DFT results

lone Co adatom on Al(111) with Co substituting for one in four surface-layer atoms | RPBE (remark: not checked against measurements; the adatom is metastable, as it's lower once it enters or rearranges the surface; it may sink or react before it hops; the adatom is partly embedded, or the surface buckles under it; probably depends on the cell's size; the clean slab's structure differs between functionals; the added element's arrangement is assumed) | Ea for hopping along the second-fastest diffusion direction 2.590 eV
a single Fe adatom on Ru(10-10) | r²SCAN+rVV10 (remark: this method missed its lab check on barriers; the search for paths was incomplete; the slab's magnetism may be an artefact) | Ea for hopping along the second-fastest diffusion direction 1.213 eV